DFT results

[PBEsol] otherwise H-covered Si(111), band of the bend of SiH bonded to three Si (6 modes per cell) at the reacting site after the step SiH2Cl2(g) → SiHCl2* + H* (at two neighbouring top atoms (bare Si and bare Si)), 1.2 nm² cell (remark: not checked against measurements; the product may have lower forms): per-cell infrared absorption intensity for light polarized normal to the surface = 0.1 km/mol
[HISS] alpha-quartz SiO2 [P3221], N on O's site, net spin 1 μB at charge 0 and 0 μB at charge -1 (remark: such values missed their lab check): Franck–Condon relaxation energy in charge state 0 after a vertical transition from charge state -1 = 1.38 eV, Huang–Rhys factor S for relaxation in charge state 0 from the geometry of charge state -1 = 22, energy of the effective phonon mode at charge 0, 1D configuration coordinate for the 0/-1 transition = 53 meV, Franck–Condon relaxation energy in charge state -1 after a vertical transition from charge state 0 = 1.41 eV, Huang–Rhys factor S for relaxation in charge state -1 from the geometry of charge state 0 = 21, energy of the effective phonon mode at charge -1, 1D configuration coordinate for the 0/-1 transition = 59 meV
[PBEsol + Boltzmann transport with a constant mean free path] dizirconium silicide (Zr2Si) [#140], r2SCAN lattice parameters and atomic positions (remark: not checked against measurements): transverse Lorentz-force magnetoresistance Δρ/ρ (mean over three axes, B × MFP = 100 T nm) = 2.0 %, transverse Lorentz-force magnetoresistance Δρ/ρ (mean over three axes, B × MFP = 1000 T nm) = 62 %, relative resistivity change from orbital motion in a longitudinal magnetic field, averaged over three axes at Bℓ = 100 T nm = 0.84 %, relative resistivity change from orbital motion in a longitudinal magnetic field, averaged over three axes at Bℓ = 1000 T nm = 12 %
[r2SCAN+rVV10] Si0.5Ge0.5(100), with OH on each dimer's Si and H on its Ge, on alternate sides of the row, etch step (*Ge)(*GeH)(*Si)Si(OH) + HBr(g) → (*Ge)(*GeH)SiBr(OH) + *SiH (HBr breaking the Si-Si back bond), at the Si that starts bonded to O at 1.66, Si at 2.36, Ge at 2.40 and Ge at 2.47 Å, whose 2.36 Å bond breaks, 1.22 nm² cell (remark: one random arrangement of the alloy): change in zero-point energy upon adsorption, before reaction = 0.05 eV
[r2SCAN+rVV10] perovskite phase of CaTiO3, (001) epilayer, in-plane strain ε_∥ = -3%, space group Pm (remark: not checked against measurements): Ti-site ECoN = 5.6, max. Ti displacement from ideal site = 0.13 angstrom, max. O displacement from ideal site = 0.49 angstrom
[r2SCAN-D4/SMD//B3LYP-D4] aqueous etch step in which H2O, aided by the F⁻ ion, breaks the Si-O bond of the SiO2 model cluster Si(OSiH3)F2-OSiH3, 3 additional explicit water molecules, 1 M etchant, associative mechanism (remark: this method missed its lab check): Gibbs energy ΔG of the post-reactive complex relative to the reactants at infinite separation (25 °C) = 16.1 kJ/mol
[RPBE on rescaled r2SCAN geometries] copper (Cu) [#225], substitutional-interstitial Si-O pair (Si on the Cu site), 108-site supercell, pair distance 1.65 Å, no shared host neighbors, O coordinated to 3 Cu (remark: not checked against measurements): binding energy of the complex (positive if association is favoured) = 0.629 eV
[r²SCAN] Sn at a Σ = 19 (116)[1-10] symmetric tilt GB in body-centred cubic Mo, most favorable segregation site, 1 solute per 0.61 nm²: shortest Sn-Mo distance from the solute = 2.73 angstrom, Q_Bader(Sn solute) = -0.11 e, Voronoi volume of the Sn solute = 20.8 Å^3
[r²SCAN] amorphous In-Ga-Zn oxide (In:Ga:Zn = 1:2:1), Ga atom (bonded to 4 O and 1 H; to 4 O without the defect; 1.75 Å from the defect) at an O vacancy holding one H (charge -1; as H on metal; the missing O was bonded to 1 In, 2 Ga and 1 Zn; nearest metals Ga at 1.8 Å, In at 2.0 Å, In at 2.2 Å, Zn at 2.5 Å and In at 3.2 Å) (remark: such values missed their lab check; a learned potential made the glass; the structure isn't a minimum in HSE06; metals trap two of the electrons, and in HSE06 such forms are almost never as stable as charge +1): ⁷¹Ga quadrupolar coupling constant C_Q = 11.6 MHz, electric field gradient asymmetry parameter = 0.57
[r2SCAN+rVV10] wurtzite-type GaN substituted with calcium on 6.25% of the cation sites and compensating nitrogen vacancies on 2.08% of the nitrogen sites, cell and ions relaxed to zero stress, single Ga45Ca3N47 SQS cell: effective coordination of Ga atoms = 3.9, mean Ga bond length = 1.943 angstrom, effective coordination of Ca atoms = 3.6, mean Ca bond length = 2.251 angstrom, effective coordination of N atoms = 3.8, mean N bond length = 1.947 angstrom
[r²SCAN] a-In-Zn-O (cation ratio In:Zn = 5:1), O atom (bonded to 3 In and 1 Zn; 2.74 Å from the defect) at an O vacancy holding one H (charge -1; as H on metal; the missing O was bonded to 3 In; nearest metals In at 1.9 Å, In at 2.0 Å, In at 2.4 Å, In at 2.7 Å and Zn at 4.0 Å) (remark: not checked against measurements; a learned potential made the glass; the structure isn't a minimum in HSE06; it may ionize in a larger cell; metals trap two of the electrons, and in HSE06 such forms are almost never as stable as charge +1; without the cell's charged background, about 0.2 eV higher per unit of positive charge; with the core hole its sign may differ): initial-state chemical shift of the O 1s binding energy from its mean in the defect-free film = 0.14 eV, O 1s binding energy shift in the initial-state approximation, relative to the same atom without the defect = -0.19 eV
[HSE06 (partly with r2SCAN force constants) + T-matrix and Boltzmann transport] B3 aluminum monophosphide, oxygen dopant on a phosphorus site (OP), 1×10²⁰ cm⁻³ defects in the -1 charge state, O displaced from the lattice site on relaxation, without phonon–carrier scattering (remark: the same calculation in r2SCAN missed its lab check on dopants that give free carriers; the defect's scattering is probably a little low): κ_lat at 300 K with boundary scattering (L = 20 nm) = 9.78 W/(m·K), κ_lat at 300 K with boundary scattering (L = 100 nm) = 18.5 W/(m·K), κ_lat at 300 K with boundary scattering (L = 1000 nm) = 31.6 W/(m·K)
[rev-vdW-DF2] HBr adsorbed on Si/Ti-terminated C54-TiSi2(131) (axes a < b < c) (remark: this method missed its lab check; some starts fell apart, so it may be short-lived): E_ad (negative = bound) = -0.23 eV
[RPBE + harmonic transition-state theory on rescaled r2SCAN geometries and vibrations] tungsten silicide (WSi2) [#139], interstitial boron diffusion, along [001], the fastest diffusion direction (remark: not checked against measurements; most of the impurity would be trapped at vacancies, so a measured diffusivity would be lower): base-10 logarithm of the diffusivity D (m²/s) at 100 °C = -27.8, base-10 logarithm of the diffusivity D (m²/s) at 400 °C = -18.1, base-10 logarithm of the diffusivity D (m²/s) at 800 °C = -13.6, Arrhenius activation energy E_a of diffusion at 400 °C = 1.62 eV, log₁₀ of the diffusivity prefactor in m²/s at 400 °C = -6.0
[r2SCAN+rVV10 on r2SCAN geometries] single Cu atom inserted into an organosilicate glass network (SiCOH) with a 2:3 ratio of methyl groups to Si atoms, net charge +2, Fermi energy at midgap, cell average over ground-state sites (remark: not checked against measurements; the glass is a bond-switching model): E_sol (ref. bulk Cu) = 5.28 eV, solution energy referenced to the isolated Cu atom = 1.14 eV
[ωB97M(2)//PBE0-D3(BJ)] gas-phase reaction Rh(thd)(cod) + H2 → RhH(cod) + Hthd, cod: 1,5-cyclooctadiene, thd: 2,2,6,6-tetramethyl-3,5-heptanedionato (remark: not checked against measurements; the saddle lies below the separated products; oxidative addition wasn't searched): enthalpy of activation at 298 K (one step, relative to separated reactants) = 120.0 kJ/mol
[ωB97M-V//r2SCAN+rVV10] amorphous HfO2 with 6.7 OH per nm², (cyclopentadienyl)tris(dimethylamido)hafnium adsorbed, 1.19 nm² cell (remark: not checked against measurements; includes a rearrangement of the surface; one patch of a glass that a learned potential made): adsorption energy for molecular (undissociated) adsorption, negative if favorable = -1.88 eV
[RPBE//r2SCAN+rVV10] (01-12) surface of InF3, reaction In* + F* + HCl(g) → InCl* + HF(g) at a top In atom (originally bonded to 6 F), lateral cell area of 1.17 nm² (remark: not checked against measurements): reaction energy for uptake of the ligand = -0.21 eV
[ωB97X-D3(BJ)] gaseous MoF2⁺, quartet, cation of: molybdenum difluoride: Mo partial atomic charge (Hirshfeld) = 1.33 e, charge on each fluorine atom by Hirshfeld partitioning = -0.17 e, Hirshfeld N_α − N_β for the Mo atom = 2.78, Hirshfeld spin population on each F atom = 0.11
[ωB97X-D3(BJ)] gaseous AlPhCl⁺, singlet, cation of: chloro(phenyl)aluminium: Al partial atomic charge (Hirshfeld) = 0.89 e, Hirshfeld charge on the phenyl ligand = 0.15 e, Cl partial atomic charge (Hirshfeld) = -0.04 e
[r2SCAN+rVV10//rev-vdW-DF2] the reaction NH* → H* + N* on W(110) (remark: the same calculation in rev-vdW-DF2 missed its lab check): forward activation barrier from the adsorbed reactant = 1.28 eV
[rev-vdW-DF2] the reaction Ta(CH3)(NH2)Cl2* → Ta(CH3)(NH)Cl2* + H* on N-terminated ε-TaN(10-11): d(N–H) at the transition state for the bond being cleaved = 1.39 angstrom, modulus of the imaginary harmonic frequency of the transition structure on a rigid slab = 1498 cm^-1, net Bader charge on the adsorbate in the activated complex = -0.36 e, zero-point energy contribution to the forward activation barrier = -0.14 eV
[HISS + transition-state theory with a kT/h prefactor] oxygen vacancy near the Si4O5N2/Si(001) interface, 0.8 Å into the amorphous Si4O5N2 from interface 1, total charge 0, reaction: among the atoms of Si-Si + H2, a step that breaks H-H and forms Si-H and Si-H (remark: one path at one site in one model; a more direct path may be much lower; not checked against measurements): log10 of the zero-point-energy-corrected forward reaction frequency in Hz (s⁻¹) at 125 °C = 4.1, log10 of the zero-point-energy-corrected forward reaction frequency in Hz (s⁻¹) at 400 °C = 8.0, log10 k_r (s⁻¹, ZPE-corrected, T = 125 °C) = -26.8, log10 k_r (s⁻¹, ZPE-corrected, T = 400 °C) = -10.4
[PBEsol (partly with r2SCAN force constants) + T-matrix and Boltzmann transport] zinc-blende gallium monoarsenide [#216], tungsten dopant on a gallium site (WGa), net charge: +1, unpaired electrons: 2, free-carrier scattering omitted (remark: the same calculation in r2SCAN missed its lab check on dopants that give free carriers; the defect's scattering is probably a little low; leaves out scattering by the defect's spin or reorientation): lattice heat conductivity for 1 × 10¹⁷ defects per cubic centimetre at 300 K = 35.9 W/(m·K), lattice thermal conductivity κ_L (300 K, 1e18 defects/cm³) = 35.5 W/(m·K), 300 K lattice thermal conductivity at a defect density of 1E19 cm-3 = 32.3 W/(m·K), lattice thermal conductivity (LTC) with 1 × 10^20 defects/cm^3 at T = 300 K = 21.1 W/(m·K), lattice thermal conductivity κ_L (300 K, 1e21 defects/cm³) = 8.80 W/(m·K)
[LAK on r2SCAN geometries] In-Ga-Zn oxide (amorphous, 2:1:2 metal atomic ratio), Ga atom (neighbours O at 1.86, 1.89 and 1.90 Å; H at 1.53 Å; nearest metal In at 2.96 Å; 1.53 Å from the defect) at an O vacancy holding two H (charge 0; as two H on metals; the missing O was bonded to 3 In and 1 Ga; nearest metals Ga at 1.9 Å, In at 2.3 Å, In at 2.6 Å, In at 2.6 Å and Ga at 3.3 Å) (remark: such values missed their lab check; a learned potential made the glass): ⁷¹Ga quadrupolar coupling constant C_Q = -24.3 MHz, electric field gradient asymmetry parameter = 0.26
[r²SCAN] a-In-Zn-O (cation ratio In:Zn = 1:5), O atom (neighbours Zn at 1.88 Å (which has 3 O), Zn at 1.95 Å (4 O), Zn at 1.97 Å (4 O); 2.62 Å from the defect) at interstitial H (charge 0; as H on metal; nearest metals Zn at 1.7 Å, Zn at 1.7 Å, Zn at 2.4 Å, Zn at 2.5 Å and Zn at 2.9 Å) (remark: a learned potential made the glass; the structure isn't a minimum in HSE06; this form is never the stable one in HSE06): ¹⁷O isotropic hyperfine coupling constant = -15.8 MHz, principal ¹⁷O HFCC (smallest in magnitude) = 0.1 MHz, principal value of A(¹⁷O) with the second-largest magnitude = -0.2 MHz, largest-magnitude principal value of the ¹⁷O hyperfine tensor = -47.2 MHz
[optB88-vdW//rev-vdW-DF2] reaction Mo(N(CH3)2)2(NH)* + H* → Mo(N(CH3)2)(NH)* + HN(CH3)2* on Mo/N-terminated β-Mo2N(001) (remark: the same calculation in rev-vdW-DF2 missed its lab check; the saddle is only one stage's, and another may be higher; DFT didn't follow the whole path): activation barrier with respect to the separately adsorbed reactants = 1.66 eV
[harmonic transition-state theory on RPBE//rev-vdW-DF2] SiHCl2* → SiCl2* + H* on the Si-terminated Mo5Si3(110) surface: log10(k_1/s⁻¹), forward step, T = 200 °C = 5.7, log10(k_1/s⁻¹), forward step, T = 300 °C = 7.0, log10(k_1/s⁻¹), forward step, T = 400 °C = 8.0, common logarithm of the rate constant of the back reaction in s⁻¹ per site, at 300 °C and unit coverages = 5.8
[r2SCAN + transition-state theory with r2SCAN vibrations] Os2Al3 [#139], Os-rich by 0.2 at.% (remark: this method missed its lab check on diffusion in compounds; uses lower magnetic states in which it wasn't relaxed; a lower path may exist): local Arrhenius slope −k_B ∂ln D/∂(1/T) at 300 °C for net-transport, non-tracer D of Al along c = 4.21 eV, log₁₀ of the c-axis Al diffusivity for net mass transport (not the tracer diffusivity) in cm²/s at 100 °C = -57.7, log₁₀ of the c-axis Al diffusivity for net mass transport (not the tracer diffusivity) in cm²/s at 300 °C = -37.8, log₁₀ of the c-axis Al diffusivity for net mass transport (not the tracer diffusivity) in cm²/s at 400 °C = -32.4, pre-exponential factor of the net-transport (non-tracer) diffusion coefficient of Al along the c axis = 0.1 cm²/s, c-axis diffusion activation volume of Al for net transport, not tracer diffusion = 1.02 atomic volumes
[PBE0-D3(BJ)//ωB97X-D3(BJ)] gaseous SiMe2(OEt)2, name: diethoxydimethylsilane (remark: not checked against measurements): vertical ionization potential = 9.46 eV, adiabatic ionisation potential (AIP) = 8.95 eV
[r2SCAN+rVV10//rev-vdW-DF2] CCHCHCHCC adsorbed on Si-terminated TiSi(210) (axes b < c < a) (remark: the same calculation in rev-vdW-DF2 missed its lab check): formation energy relative to CH4(g) and H2(g) = 8.40 eV
[r2SCAN on r2SCAN+rVV10 geometries] adsorbate-free Ru(0001), surface Ru atom (bonded to 9 Ru, and to N of the adsorbate; 0.1 Å above the adsorbate-free surface's top heavy atom; one of 2 alike) beside intact adsorbed Ti(NMe2)4, θ = 0.99 nm⁻²: Bader charge on Ru in the ground state = 0.02 e, Bader charge of Ru with the core hole (hole charge included) = -0.25 e